compound; symmetry; system; theory; tin isomer shift referenced to SnO2 or CaSnO3 [mm/s]; Sn quadrupole splitting [mm/s]; principal EFG component Vzz at the Sn site [×10²¹ V/m²]; EFG asymmetry parameter η at the Sn site
La3Y2Sn3; P63/mcm; tin-119 Mössbauer spectra; r²SCAN; 1.84; -0.80; 8.82; 0.77